{"compound": "Ga3AlP4", "space_group": "Pmm2", "system": "In substitutional on Ga (In_{Ga}) (site 2 of 2), 1 in 12", "method": "DFT (PBEsol)", "lattice constant a [Å]": 3.870, "lattice constant b [Å]": 7.735, "lattice constant c [Å]": 5.474, "mean distance from the doped site to its 4 nearest neighbours [Å]": 2.504, "change in volume per atom [%]": 1.490}